DFT results

- O2 Ru1 in C2/m, (110) surface, 9.0 Å thick film: vdW-DF-C09 surface energy 2.11 J/m2
- Co1 Cu8 in I4/mmm, (100) surface, 11.3 Å thick film: EAM (force field) surface energy 1.74 J/m2
- In4 Sc4 Y5 in I4/m, (101) surface, 4.4 Å thick film: DFT (LDA) (remark: doubtful: it includes the strain energy of another functional's geometry) surface energy 1.38 J/m2
- Li2Ba2SbBi in P-6m2, (11-20) surface, 12.3 Å film: hybrid DFT (HSE06) surface energy 0.66 J/m2
- YNiAl2 in Cmmm, (100) surface, 6.2 Å film: MACE-MPA-0 (machine-learned potential) surface energy 1.33 J/m2
- Mg1 Pd5 Zn2 in I4/mmm, (100) surface, 4.1 Å thick film: BEEF-vdW (remark: doubtful: it includes the strain energy of another functional's geometry) surface energy 1.26 J/m2
- Co2 Fe1 Ni1 in P4mm, (110) surface, 3.5 Å thick film: PBEsol+SOC surface energy 2.78 J/m2
- Au1 Ge1 La1 Zn2 in I4mm, (100) surface, 8.5 Å thick film: hybrid DFT (HSE06) (remark: doubtful: it includes the strain energy of another functional's geometry) surface energy 1.14 J/m2